Calculated properties

compound & space group & method & result \\
\hline
Ru$_{2}$TiGe & P4/mmm & Boltzmann equation in r2SCAN & ratio of coherence conductivity κ$_{c}$ to total lattice thermal conductivity κ$_{L}$ at 300 K (BTE with the r2SCAN functional) 1.00 %; mean relative phonon linewidth at 300 K (BTE, r2SCAN) 0.60 % \\
MgRhIn & I4mm & a learned potential, on a structure that the potential relaxed and DFT didn't & MLIP-relaxed volume (no DFT relaxation) 16.89 Å³ per atom; MLIP formation energy (MLIP-relaxed structure, no DFT relaxation) -0.422 eV atom⁻¹; MLIP energy above competing phases (MLIP-relaxed structure, no DFT relaxation) 43 meV per atom \\